First-principles data

amorphous multicomponent oxide with In, Ga and Zn cations in a mole ratio of 2:1:1, In atom (bonded to 5 O; 2.87 Å from the defect) at an O vacancy holding two H (charge 0; as two H on metals; the missing O was bonded to 1 In, 1 Ga and 1 Zn; nearest metals Zn at 1.5 Å, Ga at 2.0 Å, In at 2.2 Å, Ga at 2.8 Å and Zn at 3.7 Å) | LAK on r²SCAN geometries (remark: such values missed their lab check, which had only other elements; a learned potential made the glass) | ¹¹⁵In NQCC (C_Q) 312 MHz
amorphous multicomponent oxide with In, Ga and Zn cations in a mole ratio of 4:1:1, In atom (bonded to 6 O; 2.60 Å from the defect) at interstitial H (charge +1; as a hydroxyl; nearest metals In at 2.6 Å, Zn at 2.6 Å, In at 2.7 Å, In at 2.8 Å and Ga at 3.2 Å) | HSE06 on r²SCAN geometries (remark: such values missed their lab check, which had only other elements; a learned potential made the glass) | ¹¹⁵In NQCC (C_Q) -143 MHz
amorphous InGaZnO4 of low density (4.75 g/cm³), In atom (bonded to 5 O at 2.08 to 2.25 Å), defect-free, quenched sample 4 | HSE06 on r²SCAN geometries (remark: such values missed their lab check, which had only other elements; a learned potential made the glass) | ¹¹⁵In NQCC (C_Q) -190 MHz
amorphous multicomponent oxide with In, Ga and Zn cations in a mole ratio of 5:1:3, In atom (bonded to 5 O; to 6 O without the defect; 2.82 Å from the defect) at an O vacancy (charge +2; the missing O was bonded to 2 In and 2 Zn; nearest metals Zn at 2.3 Å, In at 2.6 Å, Zn at 2.8 Å, In at 2.8 Å and Ga at 3.1 Å) | HSE06 on r²SCAN geometries (remark: such values missed their lab check, which had only other elements; a learned potential made the glass; includes a lasting rearrangement of the glass; the sign means little, as η is near 1) | ¹¹⁵In NQCC (C_Q) 180 MHz
amorphous multicomponent oxide with In, Ga and Zn cations in a mole ratio of 10:1:1, In atom (bonded to 5 O; 3.71 Å from the defect) at interstitial H (charge -1; as H on metal; nearest metals In at 1.8 Å, In at 2.1 Å, Ga at 2.9 Å, In at 3.6 Å and In at 3.7 Å) | r2SCAN (remark: such values missed their lab check, which had only other elements; a learned potential made the glass; usually not the lowest form at this charge) | ¹¹⁵In NQCC (C_Q) -283 MHz | η_Q 0.23
a-In-Zn-O (cation ratio In:Zn = 1:1), In atom (bonded to 6 O; 3.96 Å from the defect) at an O vacancy (charge 0; the missing O was bonded to 2 In and 2 Zn; nearest metals Zn at 1.6 Å, In at 2.0 Å, Zn at 2.1 Å, In at 2.3 Å and Zn at 3.4 Å) | r2SCAN (remark: such values missed their lab check, which had only other elements; a learned potential made the glass; it may ionize in a larger cell) | ¹¹⁵In NQCC (C_Q) -154 MHz | η_Q 0.88
amorphous In-Ga oxide (In:Ga = 1:1), In atom (bonded to 6 O; 3.05 Å from the defect) at interstitial H (charge -1; as a hydroxyl; nearest metals Ga at 2.4 Å, Ga at 2.5 Å, Ga at 2.5 Å, Ga at 2.8 Å and In at 2.9 Å) | LAK on r²SCAN geometries (remark: such values missed their lab check, which had only other elements; a learned potential made the glass; it may ionize in a larger cell; metals trap two of the electrons, and in HSE06 such forms are almost never as stable as charge +1; includes a lasting rearrangement of the glass) | ¹¹⁵In NQCC (C_Q) -249 MHz
a-In-Ga-O (cation ratio In:Ga = 3:1), In atom (bonded to 5 O; to 6 O without the defect; 2.41 Å from the defect) at an O vacancy (charge +2; the missing O was bonded to 3 In and 1 Ga; nearest metals In at 2.4 Å, In at 2.4 Å, In at 2.7 Å, Ga at 3.0 Å and Ga at 3.5 Å) | LAK on r²SCAN geometries (remark: such values missed their lab check, which had only other elements; a learned potential made the glass; includes a lasting rearrangement of the glass) | ¹¹⁵In NQCC (C_Q) -240 MHz